Calculations on D022 NbNi₃ with PW91 yield an electronic density of states near the Fermi level (within about 0.2 eV) of 0.436 states/eV per atom and an avg. Fermi velocity v_F of 3.907 10⁵ m/s. Calculations on BaSrFeBiO₆ [No. 216] (at 4 GPa) with optB86b-vdW (remark: not the ground state; doubtful) yield an electronic density of states near the Fermi level (within about 0.2 eV) of 0.221 states/eV per atom and a spin polarization near E_F of -81.49 %. Calculations on SnTiS₄ [No. 156] with LDA yield a volume per atom of 20.0 Å³ per atom. Calculations on ordered Mg₀.₅Cd₀.₅Se [No. 156] with GGA-PBEsol yield a volume per atom of 27.1 Å³ per atom. Calculations on Hf₂WMoN₄ [No. 12] (at 1.5 GPa) with GGA-PBE yield an electronic density of states near the Fermi level (within about 0.2 eV) of 0.250 states/eV per atom. With PET-MAD-S 1.6 (machine-learned potential), we obtain for Ta₃VSe₁₀ [No. 81] an elastic stiffness c44 of 19.48 GPa, a Poisson's ratio (Voigt–Reuss–Hill average) of 0.230, a longitudinal wave velocity of the polycrystalline aggregate of 2.921 km s⁻¹, a transverse elastic wave velocity in the polycrystal of 1.729 km s⁻¹ and a Debye temperature derived from elastic moduli of 190.2 K. Calculations on Mn₂As (dimanganese arsenide) [No. 129] with RPBE yield an electronic density of states near the Fermi level (within about 0.4 eV) of 0.881 states/eV per atom and a largest local magnetic moment (spin contribution) of 2.473 μ_B. Measurements on Mn2As (tetragonal, P4/nmm) find an ordered moment of 3.7 μB (powder, for Mn, Mn(I) site, neutron diffraction). With GGA-PBEsol, we obtain for YScAlN₃ [No. 12] (at 1.5 GPa) (remark: doubtful: the gap is so narrow that the bands may be inverted) a directional harmonic mean hole mass ⟨1/m_h*⟩⁻¹ of 0.395 m₀. With PET-MAD-S 1.6 (machine-learned potential), we obtain for MoSiC₂ [No. 156] (+3% biaxial strain in the (10-10) plane) (remark: without LO-TO splitting) a highest optical phonon frequency at Γ of 764 cm⁻¹. With GGA-PBE, we obtain for TiNbRuAl [F-43m] (at 5 GPa) a volume per atom of 15.5 Å³ per atom. Calculations on Al2PAs [Cm] (+1% uniaxial strain along [100], other dimensions held) with GGA-PBEsol yield a calculated lowest direct bandgap of 1.578 eV. With GGA-PBEsol, we obtain for TlCl (thallium chloride) [No. 63] (-0.5% biaxial strain in the (100) plane) (remark: without LO-TO splitting) a highest optical phonon frequency at Γ of 114 cm⁻¹.